Computed values

Task: estimate the PBEsol result for the (0001) facet of Co [P6/mmm] (6.4 Å thin film).
Answer: mean distance to the nearest neighbour 2.310 Å, distance between the film's outermost nuclei 4.639 Å and shortest distance between two atoms 2.250 Å